crystal  functional  remark  E_TS for crossing the sheet vs an adatom on the pristine sheet [eV]
one Cl atom on substrate-free graphene with a hexagonal six-vacancy cluster and N_C substitutions at its 6 rim sites  RPBE-D3(0) on r2SCAN+rVV10 geometries  r2SCAN+rVV10 missed the one such barrier measured; partly strain, at r2SCAN+rVV10's lattice constant  1.13